La₄CSeS₂ (#10), with the lattice vectors of Y₄CSeS₂ by LAK => density of electronic states g(E) within roughly 0.2 eV on either side of the Fermi level 0.282 states/eV per atom
hafnon (HfSiO₄), uniaxial strain ∥ [110]: -1% by PET-MAD-S 1.6 (machine-learned potential) => strain energy 0.535 meV per atom, uniaxial stress σ (positive in tension) -1.633 GPa